Computed values

When As incorporated on the Bi sublattice (12-fold site) in Ba₅Bi₂O₂ [P4/mmm, #123] (1 out of 8) is calculated with HSE06 hybrid DFT (remark: doubtful: it includes the strain energy of another functional's geometry), the substitutional energy is 0.24 eV. When Br incorporated on the S sublattice in 1T-VS₂ (1 out of 18) is calculated with rVV10, the substitutional energy is -0.47 eV. When Ga incorporated on the As sublattice in Pd₇InSb₂As₂ [C2/m, #12] (1 out of 8) is calculated with DFT (PBEsol), the substitutional energy is 0.54 eV. When In incorporated on the Ga sublattice in V₆CrGa [Pm3̄, #200] (1 out of 4) is calculated with PET-OMat-S (machine-learned potential), the substitutional energy is 1.58 eV.